alpha-quartz SiO2 (space group P3_221, no. 154), H(i)-Hf(Si), net spin 1 μB at charge 0 and 0 μB at charge -1, in a metastable form at charge -1 by r2SCAN + one-dimensional multiphonon theory with HSE06 coupling (remark: one charge is never the lowest (negative U); one vibration describes it poorly; such values missed their lab check badly, and real capture can be far faster) -> electron capture cross section by direct multiphonon emission at room temperature for the defect in charge state 0 4.7e-16 cm²
low-density a-InGaZnO4 (ρ = 5.53 g/cm³), O atom (of a hydroxyl; neighbours In at 2.09 Å (which has 5 O), In at 2.14 Å (6 O), In at 2.52 Å (7 O); H at 0.996 Å; 1.0 Å from the defect) at interstitial H (charge +1; as a hydroxyl; nearest metals Zn at 2.5 Å, In at 2.6 Å, In at 2.6 Å, In at 2.7 Å and Ga at 2.9 Å) by LAK ΔSCF on r2SCAN geometries (remark: a learned potential made the glass; without the cell's charged background, about 0.2 eV higher per unit of positive charge) -> O 1s XPS binding energy shift vs. the mean over O atoms in the defect-free film 1.11 eV
model structure 2 for Si3N4 capped with SiO2, N atom (bonded to 3 Si at 1.71 to 1.73 Å; 1.7 Å from the defect's centre; 6.2 Å into the amorphous Si3N4 from the interface) at a Si dangling bond (backed by three N) (charge -1; 5.4 Å into the amorphous Si3N4 from the interface) in a stack by PBEsol ΔSCF on HSE06 geometries (remark: atoms' shifts narrowly missed their lab check; one small model of the interface; the defect has rebonded away from its first site; not converged with the cell's size) -> EB(N 1s, with defect) − EB(N 1s, same atom without defect) -0.35 eV, initial-state part of the defect-induced N 1s BE shift (same atom, with vs. without the defect) -0.25 eV
clean ruthenium (0001) surface, MoF6 adsorbed, 1.01 nm² cell by RPBE//r2SCAN+rVV10 (remark: not checked against measurements) -> adsorption energy of the intact molecule, negative when bound 0.22 eV
orthorhombic TiSi (space group Pnma, no. 62), unsupported (010) film with a thickness of 0.91 nm, made, 5 atomic layers, 300 K, current along [001] by r2SCAN (remark: not checked against measurements; very sensitive to the Fermi level) -> ballistic conductance divided by width (Gb/W) 1.83 G₀/nm, Sharvin conductance per unit area 0.156 ×10¹⁵ S/m², Sharvin conductance per unit area relative to the bulk value 0.674, relative conductivity σ/σ_bulk (constant-τ approximation, same τ for both) 0.350
cubic TiN (space group Fm-3m, no. 225), ruthenium diffusing by the vacancy mechanism, on N's site, paired with a vacancy of N by optB86b-vdW on r2SCAN geometries (remark: not checked against measurements) -> impurity–vacancy binding energy (positive if attractive) 0.05 eV
Te-substitutional Si in freestanding ML 2H-MoTe2 by dielectric-dependent range-separated hybrid r2SCAN (remark: such values missed their lab check) -> (0/-) level relative to the valence band maximum 1.48 eV, (0/-) level's depth below the conduction band minimum 0.42 eV, ε(0/-1) − E_vac -3.92 eV
gas-phase protolysis Cu(Me-amd) + N2H4 → Cu(NH2NH) + HMe-amd, HMe-amd: N,N'-dimethylacetamidine, Me-amd: N,N'-dimethylacetamidinate by PBE0-D3(BJ)//ωB97X-D3(BJ) (remark: the same calculation in ωB97M-V missed its lab check on activation energies; the saddle lies below the separated products) -> activation enthalpy at 298 K relative to the separated reactants on the singlet surface -90.2 kJ/mol
α-MoSi2 (space group I4/mmm), Ti on Mo's site by RPBE (remark: not checked against measurements) -> lowest principal value of the force dipole tensor (positive when it dilates the crystal) 0.2 eV, intermediate eigenvalue of the elastic dipole tensor (positive for lattice expansion) 0.2 eV, largest principal value of the elastic dipole tensor (positive for lattice expansion) 6.2 eV
F_i defect in amorphous In-Ga-Zn oxide, cation ratio In:Ga:Zn = 1:3:6, mean over sites, Fermi level at the conduction band minimum, against ½F2 by DD-PBE0 (remark: a learned potential made the glass; not checked against measurements) -> E_form, charge state -1 -3.94 eV
a single Mo adatom on Co(0001) with Ti in a quarter of its top layer by RPBE (remark: the same calculation in r2SCAN+rVV10 missed its lab check on metal adatoms; the added element's arrangement is assumed) -> adatom adsorption energy, E_ads = E(slab+atom) − E(slab) − E(atom) -4.290 eV
Si-Si oxidation in Si(SiH3)(OH)2-SiH3 (Si cluster model) by aqueous H2O2 + HF, 3 further explicit waters, etchant at 1 mol/L, its parts already together, multistep oxidation by LC-ωPBE-D3(BJ)/SMD//B3LYP-D4 (remark: this method missed its lab check) -> ΔG of the reactant complex vs. separated reactants (25 °C) 14.1 kJ/mol, G_rel of the Si–O bond-forming, H-transfer transition state TS1 (25 °C, zero at separated reactants) 74.0 kJ/mol, free energy of the adduct intermediate relative to the isolated reactants at 25 °C 71.2 kJ/mol, free energy of the second transition state (formation of the Si-O bond, cleavage of the Si-Si and O-O bonds and 2 hydrogen transfers) with respect to the isolated reactants at 25 °C 107.5 kJ/mol, ΔG of the product complex vs. separated reactants (25 °C) -527.8 kJ/mol